Computed values

V3W5 [Im-3m], +2.4% uniaxial strain along [111]; PBEsol; volume per atom 14.8 Å^3/atom
scandium tantalate [Cmmm, orthorhombic], -1% uniaxial strain along [010]; B3LYP; calculated lowest direct bandgap 4.133 eV